{"formula": "one Hf atom on suspended single-layer 1H-MoTe2 with one O substituting for Te on the upper side", "case": "at the top of the penetration barrier", "xc": "r2SCAN+rVV10", "remark": "the spin state depends on the k-mesh; the top is a crossing of two electronic states", "Hirshfeld magnetic moment of Hf [μB]": 0.16, "total spin magnetic moment [μB]": 2}